We ran ωB97X-D3(BJ) on gaseous Ti(NHMe)(NMe2)3⁻ (doublet, anion of: tris(dimethylamido)(methylamido)titanium) and found that its Ti–N distance (center to ligand) is 1.998 angstrom, its minimum bond angle θ(N–Ti–N) is 107 degrees and its maximum N–Ti–N valence angle is 114 degrees.